Simulation summary

With r2SCAN+rVV10, we obtain for Sc₂Te [P3̄m1] an energy of formation of -0.7 eV/atom.

Calculations on Y₆Sc₂CN [P4/mmm] with GGA-PBEsol yield an energy of formation of -0.4 eV/atom.

Calculations on TaWZrS6 [Cm] with r2SCAN+D3(BJ) yield an energy of formation of -1.2 eV/atom.

Calculations on ordered SnS₀.₅Te₀.₅ [P4/mmm] with r2SCAN+rVV10 yield an energy of formation of -0.3 eV/atom.

With PBEsol+D3(BJ), we obtain for Be3HgS4 [P-43m] an energy of formation of -0.9 eV/atom.

With LDA, we obtain for Cu₂Au₃Ge [Cmmm] an energy of formation of 0.0 eV/atom.

With GGA-PBEsol, we obtain for Mn5W4 [P-3m1] an energy of formation of 0.1 eV/atom.

With SevenNet-0 (machine-learned potential), we obtain for Cu2ZnSnSe4 [I-42m] an energy of formation of -0.4 eV/atom. Measurements on Cu2ZnSnSe4 (I-4) find a formation enthalpy of -391.91 kJ/mol (298 K, calorimetry from elements).

With GGA-PBEsol, we obtain for Ti5NbFe6 [Immm] an energy of formation of -0.4 eV/atom.

Calculations on C₉H₇Sb₃ [P1̄] with LDA (remark: doubtful: it includes the strain energy of another functional's geometry) yield an energy of formation of 0.4 eV/atom.

With GGA-PBEsol, we obtain for OsIn2 [Fddd] an energy of formation of 0.3 eV/atom.

Calculations on Au₃Sc₃S₃Te₂Se [Cm] with GGA-PBEsol yield an energy of formation of -0.9 eV/atom.

Calculations on NaRbLa₂O₄ [P6̄m2] with MACE-MPA-0 (machine-learned potential) yield an energy of formation of -2.7 eV/atom.

With r2SCAN+SOC, we obtain for Lu₃Ga₂Al₂N₇ [R3m] (remark: doubtful: it includes the strain energy of another functional's geometry) an energy of formation of -1.2 eV/atom.

With r2SCAN+rVV10, we obtain for Ca₃CdO₄ [Pmmm] (remark: doubtful: it includes the strain energy of another functional's geometry) an energy of formation of -2.8 eV/atom.

With PET-OMat-S (machine-learned potential), we obtain for Ca₂Pt₂Ga [Immm] an energy of formation of -1.0 eV/atom.

Calculations on WRu₄NiAl₂ [R3̄m] with r²SCAN yield an energy of formation of -0.4 eV/atom.

With LAK, we obtain for Ba₂MgHgAs₄ [I4̄m2] (remark: doubtful: it includes the strain energy of another functional's geometry) an energy of formation of -0.6 eV/atom.

With r2SCAN+D3(BJ), we obtain for In₃GaTeSe₂S [Cm] (Cm configuration, 0% heteroatomic pairs) an energy of formation of -0.6 eV/atom.

Calculations on WNb [Cmme] with PET-OMAD-S (machine-learned potential) yield an energy of formation of 0.0 eV/atom.

With LAK, we obtain for KLaBr₄ [P4/mmm] an energy of formation of -2.4 eV/atom.

With GGA-PBEsol, we obtain for Sc₅PtAu₄ [P4/mmm] an energy of formation of -0.9 eV/atom.

With r²SCAN, we obtain for Hg3SnTe3S [Cm] an energy of formation of -0.1 eV/atom.

With revTPSS, we obtain for Hf₄MnFe₃ [P4/mmm] (remark: doubtful: it includes the strain energy of another functional's geometry) an energy of formation of -0.3 eV/atom.

Calculations on ScInSe₃ [P2₁/m] with LDA (remark: doubtful: it includes the strain energy of another functional's geometry) yield an energy of formation of -1.1 eV/atom.

Calculations on HfSn₂Te₆ [C2/m] with MS1 (remark: doubtful: it includes the strain energy of another functional's geometry) yield an energy of formation of -0.3 eV/atom.

Calculations on CrGa₁₂ [Im3̄] with LDA (remark: doubtful: it includes the strain energy of another functional's geometry) yield an energy of formation of 0.0 eV/atom.

Calculations on Ca₂CdH₆ [I4/mmm] with LDA yield an energy of formation of -0.4 eV/atom.

Calculations on UAsSe [P4/nmm] with MACE-MPA-0 (machine-learned potential) yield an energy of formation of -1.0 eV/atom.

With GGA-PBEsol, we obtain for Cs2Rh2NiS4 [Cmme] an energy of formation of -0.8 eV/atom.

Calculations on EuNi₂Sb₂ [I4/mmm] with GGA-PBEsol yield an energy of formation of -0.6 eV/atom.

Calculations on TaMoN₂ [P6̄m2] with optB88-vdW yield an energy of formation of -1.0 eV/atom.